Calculations on Bi4Hf5 (space group P6_3/mcm, No. 193) with r2SCAN meta-GGA yield a K_0 of 101 GPa.